DFT results

CdSnCl6 (space group R-3) was studied in DD-r2SCANH, where its calculated minimum direct energy gap equals 4.362 eV.
C7H8O2Te (space group P-1) was studied in HSEsol, where its calculated minimum direct energy gap equals 2.946 eV.
Within HSE06, In2Al4As3P3 (space group P3m1) ((0001) biaxial strain, ε = -1.5%) is found to have a calculated minimum direct energy gap of 1.847 eV, a hole eff. mass (directional harmonic avg.) of 0.296 m0, an E_strain of 5.669 meV atom⁻¹ and a mean in-plane stress σ∥ (positive = tensile) of -2.567 GPa.
CsAu2As (space group Cmcm) was studied in M06-HF, where its calculated minimum direct energy gap equals 6.090 eV.